Calculated properties

CeMgN6Zr3 (space group #160), (11-20) slab / r²SCAN / specific surface energy: 1.55 J m-2
Au12Ba2Ge7 (space group #147), (10-10) slab / r²SCAN / specific surface energy: 0.65 J m-2
Hf9N24Ta7 (space group #2), (-311) slab / r²SCAN / specific surface energy: 1.23 J m-2
HfTiW4 (space group #216), (100) slab / r²SCAN / specific surface energy: 3.36 J m-2
Lu2Mg3Pb3 (space group #193), (10-10) slab / r²SCAN / specific surface energy: 0.81 J m-2
ReW3Zr2 (space group #166), (10-14) slab / LDA / specific surface energy: 3.34 J m-2
H13Mn3O17P7 (space group #1), (001) slab / r²SCAN+U+rVV10 / specific surface energy: 0.04 J m-2
Ra2S (space group #164), (01-11) slab / r²SCAN+D4 / specific surface energy: 0.30 J m-2
MoO4Sn (space group #198), (201) slab / r²SCAN / specific surface energy: 0.24 J m-2
C54 Ge2Ti (space group #70), (001) slab / LDA / specific surface energy: 1.88 J m-2
BiLa2O2 (space group #67), (105) slab / r²SCAN / specific surface energy: 0.87 J m-2
In30MgS8Se40Tc (space group #1), (001) slab / r²SCAN+rVV10 (remark: may be polar) / specific surface energy: 0.46 J m-2
CHfN2Zr2 (space group #71), (001) slab / r²SCAN / specific surface energy: 1.70 J m-2
CN3Ta4 (space group #194), (20-23) slab / r²SCAN / specific surface energy: 2.99 J m-2
Ge3O8Si (space group #14), (010) slab / r²SCAN / specific surface energy: 1.20 J m-2
CdF7PmSr (space group #2), (1-100) slab / r²SCAN+rVV10 / specific surface energy: 0.85 J m-2
pyrochlore O7Rh2Tl2, (110) slab / r²SCAN / specific surface energy: 1.37 J m-2
Mg3Zr4N7 (space group C2/m), (401) surface / r²SCAN / specific surface energy: 1.35 J m-2
Zn2Sn3Sb2O13 (space group P-1), (101) surface / r²SCAN / specific surface energy: 1.44 J m-2
AsPRuSi (space group #62), (301) slab / GGA-PBEsol / specific surface energy: 1.56 J m-2
HfNb2Os2Ta2W12 (space group #65), (201) slab / r²SCAN / specific surface energy: 3.34 J m-2
Hf2TiO3N2 (space group Cmc21), (110) surface / r²SCAN / specific surface energy: 1.04 J m-2
TiTa6MoP8 (space group Cmm2), (023) surface / GGA-PBEsol / specific surface energy: 2.57 J m-2
C2LuRe (space group #194), (10-12) slab / r²SCAN / specific surface energy: 1.97 J m-2